Formula, System, Theory, Remark, 0 K thermochemical threshold energy [eV]
gas-phase dissociative electron attachment e⁻ + GeCl2(SMe2) → GeCl(SMe2)⁻ (as loosely held pieces) + Cl, -, ωB97M-V//ωB97X-D3(BJ), not checked against measurements, 3.31
gas-phase dissociative electron attachment e⁻ + InMe2(OiPr) → InMe2 + OiPr⁻, -, CCSD(T)//ωB97X-D3(BJ), not checked against measurements, 1.78
gas-phase dissociative electron attachment e⁻ + TiCpCl2 → TiCl2 + Cp⁻, -, CCSD(T)//ωB97X-D3(BJ), not checked against measurements, 2.48
gas-phase dissociative electron attachment e⁻ + SiMe2(OH) → SiMe(OH) + CH3⁻, -, ωB97M-V//ωB97X-D3(BJ), not checked against measurements, 2.05
the gas-phase dissociative ionization e⁻ + InMe2(CH2SiMe3) → InMe(CH2SiMe3)⁺ + CH3 + 2 e⁻, -, B2GP-PLYP-D3(BJ)//ωB97X-D3(BJ), not checked against measurements, 8.21
the gas-phase dissociative electron attachment e⁻ + ReO2H → Re(O)H + O⁻, -, B2GP-PLYP-D3(BJ)//ωB97X-D3(BJ), not checked against measurements; a ground state's spin is unsure, 5.53
dissociative electron attachment to gas-phase Pd(OH) giving Pd⁻ + OH, -, ωB97M-V//ωB97X-D3(BJ), not checked against measurements, 1.98
electron-impact fragmentation of RhOI gas into the cation RhI⁺ and the atomic anion O⁻, -, CCSD(T)//ωB97X-D3(BJ), "not checked against measurements; some of this molecule's thresholds have a large triples correction; includes a large, rough spin-orbit shift; a ground state's spin is unsure", 10.72
gas-phase reaction e + SeF5 → SeF4 + F⁺ + 2e, -, ωB97M-V//ωB97X-D3(BJ), not checked against measurements, 18.65
gas-phase electron-impact dissociative ionization LiCl + e⁻ → Cl⁺ + Li + 2e⁻, -, CCSD(T)//ωB97X-D3(BJ), not checked against measurements, 17.69
gas-phase reaction e + SO3 → SO2 + O⁺ + 2e, -, CCSD(T)//ωB97X-D3(BJ), not checked against measurements, 16.92
gas-phase dissociative ionization e⁻ + Ir(acac)(CO) → Ir(CO)⁺ + acac + 2 e⁻, acac: acetylacetonato, ωB97M-V//ωB97X-D3(BJ), not checked against measurements, 11.92